Computed values

Re<sub>2</sub>O<sub>4</sub>Cl<sub>5</sub> (P-1) / r2SCAN+rVV10 shifted to the HSE06 gap / long-wavelength refractive index 2.05 / high-frequency dielectric constant 4.20 / refractive index at 589 nm 2.18 / double refraction at long wavelengths 0.127 / birefringence Δn at 589 nm 0.236 / direct absorption onset at α = 1 μm⁻¹ 2.29 eV